{"formula": "Li3NbS2Se2", "sg": "Cmm2, orthorhombic", "case": "(100) biaxial strain, ε = +1.6%", "xc": "SOGGA", "remark": "doubtful", "hole conductivity effective mass (directional harmonic mean) [m0]": 1.756}
{"formula": "CH4N2O", "sg": "Pnma, orthorhombic", "case": "2 GPa", "xc": "HSE06+D3", "remark": "doubtful: two programs disagree under rVV10", "theoretical Eg^dir [eV]": 6.909}
{"formula": "ordered Mg0.5Zn0.5Pt3", "sg": "Fm-3m, cubic", "case": "(111) biaxial strain, ε = -0.8%", "xc": "BEEF-vdW", "cell volume per atom [Å3/atom]": 16}
{"formula": "HfSnTe4", "sg": "C2/m, monoclinic", "xc": "TM", "remark": "doubtful", "density of states within about 0.2 eV of the Fermi energy [states/eV per atom]": 0.356}